First-principles data

We ran DFT (PBEsol) on CaNiAl2 (Cmcm) and found that its average volume per atom is 18.1 Å³ per atom.
We ran r2SCAN meta-GGA on CaAs (Fm-3m) and found that its E_f is -0.92 eV/atom.